Computed values

an extra Ge atom in silicon-rich hydrogenated amorphous silicon nitride (SiN:H) with 13% H, charge 0, mean over cells' lowest sites
functional: r2SCAN
remark: not checked against measurements; the glass is a bond-switching model
E_sol (ref. bulk Ge): 1.01 eV
solution energy relative to a free Ge atom: -2.87 eV

aqueous-phase ligand exchange equilibrium [Rh(NH3)4(H2O)2]³⁺ + NH3 ⇄ [Rh(NH3)5(H2O)]³⁺ + H2O
functional: ωB97M-V/SMD//B3LYP-D4 with no outer waters
remark: this method missed its lab check; the method's mean absolute error on like measurements is 9.3 log units
log10 K_assoc at T = 25 °C: 10.2
standard-state reaction Gibbs free energy (25 °C): -58.2 kJ/mol

hydroxylated α-Al2O3(0001) with a bridging OH density of 15.3 nm⁻², those unreacted O-H bonds that were held in place (16 per cell) around the step O-H* + Hf(OMe)4 → O-Hf(OMe)3* + MeOH, simulation cell of 1.4 nm²
functional: finite-field PBEsol
remark: not checked against measurements; each bond is taken as a local mode
ΣI_IR of their stretches (before the step, E ∥ surface normal): 89 km/mol

tetragonal (P42/nmc) Hf0.5Zr0.5O2 with Y on 12.5% of the cation sites and F on 6.25% of the anion sites, stress-free, one quasi-random Hf14Zr14Y4O60F4 cell
functional: PBEsol
remark: not checked against measurements; the tetragonal cell is distorted, and is tetragonal only on average; the cell is held, and may deform if free; the atoms moved further after the cell was relaxed, which leaves some stress
⟨ε_∞⟩: 5.04

gaseous AlCpMe2, name: (cyclopentadienyl)dimethylaluminium
functional: binary-encounter-Bethe (BEB) theory on G0W0 levels//ωB97X-D3(BJ)
remark: not checked against measurements
⟨σ_ion v⟩ for Maxwellian electrons at kT_e = 2 eV: 8e-16 m³/s
⟨σ_ion v⟩ for Maxwellian electrons at kT_e = 3 eV: 5.7e-15 m³/s
⟨σ_ion v⟩ for Maxwellian electrons at kT_e = 5 eV: 3.4e-14 m³/s
⟨σ_ion v⟩ for Maxwellian electrons at kT_e = 10 eV: 1.6e-13 m³/s

SiBr2I2 adsorbed on Si-terminated ZrSi2(021) (axes c < a < b)
functional: detailed balance with unit sticking on rev-vdW-DF2
remark: this method missed its lab check on binding energies; some starts fell apart, so it may be short-lived
log₁₀ of the desorption rate coefficient in s⁻¹ at 200 °C: 8.5
log₁₀ of the desorption rate coefficient in s⁻¹ at 300 °C: 9.9
log₁₀ of the desorption rate coefficient in s⁻¹ at 400 °C: 10.9

Zr at the Ir(111)/TaN(0001) coincidence interface with Ta-terminated WC-type TaN, 1 solute per 1.02 nm², 16:13 surface unit cell match, twist angle 13.9°, TaN strain 2.7% and 2.7%
functional: PBEsol
remark: the same calculation in r2SCAN missed its lab check; an idealized interface, with no sites tried inside the TaN; the conductor would break within itself first
change in ideal work of separation per segregant atom, Rice-Wang thermodynamic model, segregant on the Ir fracture surface (negative if embrittling): -0.65 eV

surface dissociation step Al(CH3)Cl* + * → Al(CH3)* + Cl* on Al/Ru-terminated RuAl(110)
functional: rev-vdW-DF2
remark: this method puts whole depositions too far uphill
ΔE_rxn (species adsorbed separately): -0.10 eV

an adlayer of NO on Ir(100), 1.19 nm² cell
functional: rev-vdW-DF2
remark: a forced packing, past saturation
integral adsorption energy per adsorbate at 14.3 nm⁻² (negative if bound): -1.99 eV
integral adsorption energy per adsorbate at 15.1 nm⁻² (negative if bound): -1.75 eV

reaction Rh(acac)(cod)* → Rh(CH3C(O)CHC(CH2)O)(cod)* + H* on Rh(211) precovered with 11.2 B per nm², 1.78 nm² cell, acac: acetylacetonate, cod: 1,5-cyclooctadiene
functional: r2SCAN+rVV10//rev-vdW-DF2
remark: the same calculation in rev-vdW-DF2 missed its lab check on clean surfaces' barriers; the surface itself rearranges; the slab's lower magnetic state isn't used
activation energy from the adsorbed reactant: 0.53 eV
E_TS relative to the gas-phase reactant: -3.04 eV

amorphous phase of SnO2, one H2 molecule, at one cell's bottleneck, in a ring of 4 Sn and 4 O atoms, centred 1.63 Å from the nearest atom of the undisturbed glass, closest contact H to O 1.95 Å
functional: r2SCAN on r2SCAN+rVV10 geometries
remark: not checked against measurements; a learned potential made the glass; for the intact gas, which may also react with the glass; a lower path may be missing
percolation barrier for permeation through the glass, measured from the free gas: 2.67 eV
E_a for diffusion (highest transition state on the easiest route through the glass vs. the most stable site): 2.06 eV

bare C54-phase TiSi2(001), surface Ti atom (bonded to 8 Si, and to N of the adsorbate; 0.1 Å above the adsorbate-free surface's top heavy atom; one of 2 alike) beside intact adsorbed Sn(NMe2)4, surface coverage 0.64 nm⁻²
functional: PBEsol ΔSCF on r2SCAN+rVV10 geometries
remark: its lab check passed, but had no case like this; the thin slab distorts; the surface is metastable, as it has a lower form; partly dissociated, with a bond stretched by over 18%; at best metastable, as a reacted form is lower
Ti 2p3/2 BE shift from the substrate signal: 0.84 eV